{"compound": "3R-MoS2", "space_group": "R3m", "method": "LDA", "formation energy from the elements [eV per atom]": -1.1, "experiment": "MoS2 (P63/mmc): formation enthalpy -275.4 kJ/mol (298 K)"}
{"compound": "In2PAs", "space_group": "P-4m2", "method": "PBE+D3", "calculated energy of the lowest unoccupied state relative to the highest occupied state [eV]": 0.027}
{"compound": "CrFeTe2(0 1 0) surface", "space_group": "Imm2", "system": "5.7 Å thick film", "method": "LDA", "calculated E_gap [eV]": 0.0}
{"compound": "Mg2ZnO3(0 0 1) surface", "space_group": "Immm", "system": "4.5 Å thick film", "method": "PBE+D3(BJ)", "remark": "doubtful: it includes the strain energy of another functional's geometry", "specific surface energy [J/m2]": 2.6}
{"compound": "Sb3GaSe4Te2", "space_group": "Cm", "system": "isolated sheet, 2L", "method": "r²SCAN+D3(BJ)", "energy of cleavage [J/m2]": 0.3}
{"compound": "BaSrHfTiO6", "space_group": "F-43m", "method": "r2SCAN", "remark": "doubtful: it includes the strain energy of another functional's geometry", "E_mix (ref. BaSrTi2O6 and BaSrHf2O6, both I4mm) [meV atom⁻¹]": 2.458}
{"compound": "zinc-blende SiGe", "space_group": "F-43m", "system": "(110) surface, 3.9 Å film, hydrogen-capped", "method": "r2SCAN", "ionization energy [eV]": 5.2}
{"compound": "HfTiSi4", "space_group": "F222", "system": "(110) surface, 8.5 Å film", "method": "PBE", "D(E) averaged from about 0.2 eV below to about 0.2 eV above EF [states/eV per atom]": 0.594}
{"compound": "Al6AsP2Sb3", "space_group": "P31m", "method": "HSEsol", "calculated E_gap [eV]": 0.9}
{"compound": "TiNbP2(1 0 0) surface", "space_group": "Imm2", "system": "9.9 Å thick film", "method": "PBEsol", "calculated E_gap [eV]": 0.0}
{"compound": "KO4Cl", "system": "(001)-oriented slab, thickness ≈ 7 Å, Se substituted for the outermost O", "method": "LAK", "CBM depth below vacuum [eV]": 4.4}
{"compound": "CdHg2Zn5S8", "space_group": "Pm", "method": "PBE+D3(BJ)", "formation energy from the elements [eV per atom]": -0.8}